tetragonal Nb1 Se2 Ta3 [P4mm], isolated W solute atom; r²SCAN+rVV10; heat of solution of W on Ta's site: 0.48 eV; heat of solution of W on Ta's site at saturation: 0.72 eV; change of volume by one atom of W on Ta's site: -0.9 Å³